DFT results

Bi substituting for Zr in Pb3Zr2TiO9 [Cm] (1 in 6) was studied in HSE06 hybrid DFT, where its theoretical max. energy gap near EF equals 1.871 eV, its theoretical energy gap between occupied and unoccupied states equals 1.193 eV, its net spin magnetization integrated over the cell equals 1 Bohr magnetons and its highest spin moment of any atom equals 0.180 Bohr magnetons. A neutral Cu interstitial in BaP2O4H4 [Ccce] (44-atom cell) was studied in HSE06+D3(BJ), where its theoretical max. energy gap near EF equals 3.102 eV, its theoretical energy gap between occupied and unoccupied states equals 1.361 eV, its net spin magnetization integrated over the cell equals 1 Bohr magnetons and its highest spin moment of any atom equals 0.058 Bohr magnetons.